Calculated properties

MgNi2O4 [P2/m]; r2SCAN+U; largest atomic magnetic moment: 1.70 Bohr magnetons; saturation magnetisation μ_0M_s: 0.00 T; ferromagnetic stabilization energy relative to the lowest competing magnetic order: -5 meV per magnetic atom
NiLaO3 [No. 167]; r2SCAN; largest atomic magnetic moment: 0.98 Bohr magnetons; saturation magnetisation μ_0M_s: 0.21 T; magnitude of the spin polarization at the Fermi level: 100 %; ferromagnetic stabilization energy relative to the lowest competing magnetic order: 12 meV per magnetic atom